DFT results

Task: estimate the r2SCAN result for monoclinic KO2Rb (C2/m) (superlattice, 2/2 stacking).
Answer: mean K–neighbor distance (6 nearest neighbors) 2.715 angstrom and mean Rb–neighbor distance (6 nearest neighbors) 2.822 angstrom